Calculated properties

Crystal	Space group	Case	Functional	Remark	Result
Rh	Fm-3m	randomly placed Ta atoms on Rh sites, 5.8 per 100 lattice sites	PBEsol	-	typical dNN(Ta–Ta) 3.46 Å; typical shortest Ta–Rh distance for each Ta atom 2.63 Å; typical dNN(Rh–Rh) 2.65 Å
CH3NCH2 adsorbed on Si-terminated Mo3Si(110) precovered with 11.8 O per nm²	-	1.35 nm² cell	rev-vdW-DF2	the surface itself rearranges; the layer rearranges into a higher form than its reference, and a lower one may exist; the layer has a lower arrangement that the search missed	minimum adsorbate–surface C–Si distance 1.90 Å; minimum adsorbate–surface N–Si distance 1.78 Å; minimum adsorbate–surface N–Mo distance 2.53 Å; maximum C-H bond length within the adsorbate 1.10 Å; maximum C-N bond length within the adsorbate 1.49 Å
4H-SiC	-	Si-Si pair (Si_C–Si_C), 4H polytype, charge 0, Cs symmetry, local vibrational mode: the highest of 5, in a phonon gap	RPBE at r2SCAN's lattice	its lab check passed, but had no case like this	harmonic vibrational wavenumber 677 cm-1
H2O(ads) → OH(ads) + H(ads) on Mo(110) at a N(CH3)2 precoverage of 4.5 nm⁻²	-	in-plane cell area 1.12 nm²	optB88-vdW//rev-vdW-DF2	the same calculation in rev-vdW-DF2 missed its lab check on clean surfaces' barriers; the layer rearranges into a higher form than its reference, and a lower one may exist; it binds differently on the clean surface	ΔEa,app (covered − clean), with gas-phase reference states 0.37 eV
W	Pm-3n	A15 phase, pure shear stress on the (001) plane in the [110] direction	r2SCAN	past the first instability in r2SCAN	strain perpendicular to the slip plane at a shear strain of 28% 1.2 %
amorphous Ga2O3 (a-Ga2O3)	-	O atom (bonded to 3 Ga at 1.88 to 1.92 Å), pristine, quenched model 7	LAK on r2SCAN geometries	such values missed their lab check; a learned potential made the glass	¹⁷O quadrupole coupling constant (C_Q) 6.08 MHz
aqueous conversion of [Fe(C10H12N2O8)(OH)]²⁻ (distorted pentagonal bipyramidal, sextet, ligand bound by 2 amine N and 4 carboxyl O) to [Fe(C10H12N2O8)(OH)]²⁻ (octahedral, sextet, ligand bound by 2 amine N and 3 carboxyl O)	-	ligand, in any protonation state: ethylenediaminetetraacetate	LC-ωPBE-D3(BJ)/SMD//B3LYP-D4 with no outer waters	not checked against measurements	standard Gibbs free energy change at 25 °C -13.9 kJ mol⁻¹
amorphous indium gallium zinc oxide with an atomic ratio of In:Ga:Zn = 10:1:1	-	In atom (bonded to 5 O; to 6 O without the defect; 2.00 Å from the defect) at an O vacancy (charge +2; the missing O was bonded to 3 In and 1 Zn; nearest metals In at 2.0 Å, Zn at 2.2 Å, In at 2.2 Å, In at 2.9 Å and Zn at 3.1 Å)	r2SCAN	not checked against measurements; a learned potential made the glass; includes a lasting rearrangement of the glass; without the cell's charged background, about 0.2 eV higher per unit of positive charge; with the core hole its sign may differ	initial-state In 1s core-level shift (CLS) from the mean In binding energy in the defect-free film 0.51 eV; initial-state ΔBE(In 1s) vs. the same atom without the defect 0.33 eV
monoclinic (P21/c) Hf0.5Zr0.5O2 with N on 1.56% of the anion sites and F on 1.56% of the anion sites	-	stress-free, one quasi-random Hf16Zr16O62NF cell	LDA	not checked against measurements	total energy relative to the ferroelectric orthorhombic phase (Pca21) -46.6 meV per formula unit
amorphous indium gallium zinc oxide with an atomic ratio of In:Ga:Zn = 2:1:2	-	O atom (bonded to 3 In and 1 Zn; 3.00 Å from the defect) at interstitial H (charge -1; as H on metal; nearest metals Ga at 1.6 Å, Ga at 1.9 Å, Zn at 3.1 Å, In at 3.1 Å and Ga at 3.4 Å)	r2SCAN	such values missed their lab check; a learned potential made the glass; usually not the lowest form at this charge; includes a lasting rearrangement of the glass; the sign means little, as η is near 1	¹⁷O quadrupole coupling constant (C_Q) 2.45 MHz; quadrupolar asymmetry 0.96
ZB GaAs	-	N-Ga pair (N_As–Ga_As), charge -1, spin 1/2, about C1 symmetry, nucleus: Ga with 1 Ga at 2.45 Å and 3 As at 2.47 to 2.50 Å, 2.45 Å from the atom with the most spin	HSE06	-	Voronoi spin population of the atom 0.069 electrons; net s-electron spin within the atom's projector augmented-wave sphere 0.016 electrons; spin-up minus spin-down p occupation in the atom's PAW sphere 0.044 electrons; d-projected spin magnetization within the atom's PAW sphere 0.006 electrons
Ru	P63/mmc	atomic B adsorbate on the (0001)-oriented surface, B adsorbed at the A-type step (close-packed, square microfacet) of unreconstructed (01-19), steps alternating A/B, terraces 10.5 Å wide on average, 8.1 Å of step per B, coordinated to 2 Ru at the step foot and 2 Ru at the step edge	RPBE on rescaled PBEsol geometries	not checked against measurements	E − E(most stable terrace site) -0.71 eV
rearranged form of fluorinated hexagonal La2O3(0001), with F, after replacing 3.3 O per nm² by 2 F each	-	reaction O(surface) + F2(g) → 2 F(surface) + 1/2 O2(g), 1.20 nm² cell	HSE06//r2SCAN+rVV10	not checked against measurements; a rebuilt layer, which a real surface needn't reach; the slab may be too thin	mean ΔE_rxn from zero up to this coverage -5.32 eV
hydroxylated α-cristobalite SiO2(101) (single silanols, 4.9 OH/nm²)	-	reaction O-Ta(NMe2)4* + H2O + H2O → O-Ta(NMe2)3(OH)* + HNMe2 + H2O (co-reactant's ligand exchange; following O-H* + Ta(NMe2)5 → O-Ta(NMe2)4* + HNMe2; the grafted Ta is bonded to one O of the surface), in-plane supercell area of 1.63 nm²	r2SCAN+rVV10	not checked against measurements	ΔE_coads, both molecules before reaction, negative if bound -1.26 eV; ΔE_rxn (separated reactants → separated products) -0.42 eV; overall reaction energy at the most favourable site found (isolated reactants → isolated products) -0.66 eV; reaction energy from isolated reactants to adsorbed products (before desorption) -1.88 eV; E_des (both gaseous products) 1.46 eV
wurtzite GaN	P63mc	B on N's site, charge -1, 1 unpaired electron	HSE06	from a small supercell, whose images affect the defect strongly	on-site spring constant k_min of boron in the most compliant direction 14.6 eV/Å²; middle eigenvalue of the on-site force-constant matrix of B 17.2 eV/Å²; B self-force constant along the stiffest principal axis 19.6 eV/Å²
reaction CuCl* + Al* → AlCl* + Cu* on Al/Cu-terminated η2-CuAl(001) (axes b < c < a)	-	-	r2SCAN+rVV10//rev-vdW-DF2	the same calculation in rev-vdW-DF2 missed its lab check; the saddle is only one stage's, and another may be higher; DFT didn't follow the whole path	ΔE‡ from the separately adsorbed reactants 0.73 eV
low-density amorphous structure of InGaZnO4 at 5.53 grams per cubic centimetre	-	O atom (bonded to 2 In, 1 Ga and 1 Zn; 3.79 Å from the defect) at interstitial H (charge +1; as a hydroxyl; nearest metals In at 2.5 Å, In at 2.6 Å, Ga at 2.9 Å, In at 3.2 Å and In at 3.5 Å)	HSE06 on r2SCAN geometries	such values missed their lab check; a learned potential made the glass	¹⁷O quadrupole coupling constant (C_Q) 2.04 MHz
initially bare Al(110), then modified (added O: 17.8 per nm²)	-	recoil ejection of O from the surface, kick along the outward normal to the O atom, which has 2 O-Al bonds to the surface and is outermost, 0.90 nm² cell at 0 K	r2SCAN+rVV10 on r2SCAN geometries	the same calculation in r2SCAN missed its lab check on differences between elements' cohesive energies	unrelaxed removal energy of neutral O (all atoms fixed) 9.07 eV
monoclinic HfO2	P21/c	Si on Hf's site next to Y on Hf's site, charge 0, spin 1/2, about C1 symmetry, nucleus: O with 3 Hf at 2.05 to 2.13 Å, 2.72 Å from the atom with the most spin	PBEsol on HSE06 geometries	a lower, rearranged state exists	¹⁷O A_iso -2.68 MHz; axial component of the ¹⁷O hyperfine tensor, (A∥ − A_iso)/2 -3.83 MHz; ¹⁷O CQ -0.50 MHz; Voronoi spin population of the atom 0.023 electrons
ZnO:Ti (P63mc, [Ti] = 2.6×10²¹ cm⁻³, 6.25% of Zn sites)	-	periodic array of neutral dopants, at the undoped r2SCAN lattice, site symmetry m	r2SCAN	not checked against measurements; another form is close in energy, and other methods may prefer it	⟨dNN⟩ around Ti 1.947 Å; smallest first-neighbour distance around titanium 1.913 Å; maximum nearest-neighbour distance of Ti 1.972 Å; off-centre displacement of titanium 0.12 Å; spin magnetic moment per dopant atom 1.03 μB; mean nearest-neighbour distance at the substitution site in the pristine host 1.973 Å
orthorhombic Hf0.5Zr0.5O2(100) on amorphous SiO2	-	Si atom (bonded to 4 O at 1.58 to 1.69 Å; 6.6 Å from the defect's centre; 0.9 Å into the amorphous SiO2 from the interface) at an O vacancy with added H (charge +3; 1.4 Å into the amorphous SiO2 from the interface) in a stack	PBEsol ΔSCF on HSE06 geometries	atoms' shifts narrowly missed their lab check; one small model of the interface; the alloy is an ordered stand-in; includes a wider rearrangement of the stack; atoms move off their sites; the passivant doesn't stay bonded at the defect; the frozen core made Si's shifts 12% too large in test molecules	ΔEB(Si 2p) relative to the same atom in the defect-free system 0.67 eV; Si 2p core-level shift in the initial-state approximation, with respect to the same atom in the absence of the defect 0.59 eV; final-state relaxation contribution to the Si 2p BE shift vs. the same atom with no defect 0.08 eV
a-Ga-Zn-O (cation ratio Ga:Zn = 1:1)	-	O atom (bonded to 2 Ga and 2 Zn; to 2 Ga and 1 Zn without the defect; 2.84 Å from the defect) at interstitial H (charge -1; as a hydroxyl; nearest metals Zn at 2.5 Å, Ga at 2.6 Å, Ga at 2.6 Å, Zn at 2.7 Å and Zn at 2.9 Å)	HSE06 on r2SCAN geometries	such values missed their lab check; a learned potential made the glass; metals trap two of the electrons	¹⁷O quadrupole coupling constant (C_Q) 2.24 MHz
monoclinic ZrO2	P21/c	Ga on Zr's site next to Sc on Zr's site, charge -1, spin 1/2, about C1 symmetry, nucleus: O with 3 Zr at 2.05 to 2.20 Å, 2.73 Å from the atom with the most spin	HSE06	this charge is never the stable one; the sign means little, as η is near 1	¹⁷O CQ 1.14 MHz; η_EFG 0.97
aqueous cleavage of the Si-Ge bond of SiH2-Ge on an edge of a ten-atom cage cut from silicon and capped with H, as on a (100) face, with Si elsewhere (a cluster model of SiGe) by water	-	direct mechanism in pure water, no adduct, 3 extra explicit H2O	r2SCAN-D4/SMD//B3LYP-D4	this method missed its lab check; the change with temperature is unreliable; ωB97M-V's barriers for Ge and SiGe are far above those from measured etch rates	common logarithm of the transition-state theory (TST) rate per bond per second in pure water at 80 °C -1.9; common logarithm of the transition-state theory (TST) rate per bond per second in pure water at 160 °C -0.7